Calculated properties

| formula | symmetry | system | functional | shortest Ir–S bond length, q = -2 [Å] | displacement of Ir from the lattice site in charge state -2 [Å] | shortest Ir–S bond length, q = -3 [Å] | displacement of Ir from the lattice site in charge state -3 [Å] |
|---|---|---|---|---|---|---|---|
| triclinic ordered GeSe$_{0.25}$S$_{0.75}$ | P$\bar{1}$ | Ir dopant on a Ge site, ordered alloy, host site 2i (neighbors: 2 × S, 1 × Se, ⟨d⟩ = 2.48 Å) | DD-RSH-CAM | 2.34 | 0.91 | 2.32 | 0.93 |